{"compound": "CuAu-type InGaAs2", "system": "As vacancy complexed with Zn on the Ga site, an ordered alloy", "method": "HSE06", "Eb (Fermi level at the valence band maximum, isolated defects minus complex) [eV]": 0.75, "Eb (Fermi level in the middle of the gap, isolated defects minus complex) [eV]": 0.67, "Eb (Fermi level at the conduction band minimum, isolated defects minus complex) [eV]": 0.67, "Eb (neutral pair from neutral constituents, isolated defects minus complex) [eV]": 1.30}
{"compound": "InGaZnO4 (IGZO)", "space_group": "P2/m, monoclinic", "system": "Zn antisite on the Ga site complexed with a Ga antisite on the Zn site, an ordered alloy", "method": "r²SCAN", "Eb ((Ga_Zn–Zn_Ga)⁰ formed from Ga_Zn⁺ + Zn_Ga⁻, isolated defects minus complex) [eV]": 0.51}
{"compound": "sapphire (alumina)", "system": "Cu interstitial complexed with Ga on the Al site", "method": "r²SCAN", "Eb ((Ga_Al–Cu_i)³⁺ formed from Ga_Al⁰ + Cu_i³⁺, isolated defects minus complex) [eV]": 0.16, "Eb ((Ga_Al–Cu_i)²⁺ formed from Ga_Al⁰ + Cu_i²⁺, isolated defects minus complex) [eV]": 0.09, "Eb ((Ga_Al–Cu_i)⁺ formed from Ga_Al⁰ + Cu_i⁺, isolated defects minus complex) [eV]": 0.08}
{"compound": "alpha-quartz silica", "space_group": "P3221, trigonal", "system": "Sn on the Si site complexed with C on the Si site", "method": "PBE0", "remark": "the host may rearrange around C_Si–Sn_Si(-1)", "Eb ((C_Si–Sn_Si)⁻ formed from C_Si⁰ + Sn_Si⁻, isolated defects minus complex) [eV]": 0.95}
{"compound": "monoclinic hafnium oxide", "system": "Li interstitial complexed with Sn on the Hf site", "method": "r²SCAN", "Eb ((Sn_Hf–Li_i)⁺ formed from Sn_Hf⁰ + Li_i⁺, isolated defects minus complex) [eV]": 0.19, "Eb ((Sn_Hf–Li_i)⁻ formed from Sn_Hf²⁻ + Li_i⁺, isolated defects minus complex) [eV]": 0.70}
{"compound": "monoclinic zirconia", "space_group": "P21/c, monoclinic", "system": "Si on the Zr site complexed with Ga on the Zr site", "method": "HSE06", "remark": "the host may rearrange around Ga_Zr–Si_Zr(+2); the host may rearrange around Ga_Zr(+2)", "Eb (Fermi level at the host's own trapped hole's level, isolated defects minus complex) [eV]": 0.56}
{"compound": "HfSiO4 (hafnium silicate)", "space_group": "I41/amd, tetragonal", "system": "O vacancy complexed with Ti on the Hf site", "method": "HSE06", "Eb ((Ti_Hf–V_O)²⁺ formed from Ti_Hf⁰ + V_O²⁺, isolated defects minus complex) [eV]": 0.45, "Eb ((Ti_Hf–V_O)⁺ formed from Ti_Hf⁰ + V_O⁺, isolated defects minus complex) [eV]": 1.14, "Eb ((Ti_Hf–V_O)⁰ formed from Ti_Hf⁰ + V_O⁰, isolated defects minus complex) [eV]": 0.40, "Eb ((Ti_Hf–V_O)⁻ formed from Ti_Hf⁻ + V_O⁰, isolated defects minus complex) [eV]": 0.27, "Eb ((Ti_Hf–V_O)²⁻ formed from Ti_Hf²⁻ + V_O⁰, isolated defects minus complex) [eV]": 0.91}
{"compound": "rutile germanium dioxide", "space_group": "P42/mnm, tetragonal", "system": "H interstitial complexed with F on the O site", "method": "HSE06", "Eb (Fermi level at the valence band maximum, isolated defects minus complex) [eV]": -0.29, "Eb (Fermi level in the middle of the gap, isolated defects minus complex) [eV]": -0.29, "Eb (Fermi level at the conduction band minimum, isolated defects minus complex) [eV]": -0.29, "Eb (neutral pair from neutral constituents, isolated defects minus complex) [eV]": -0.29}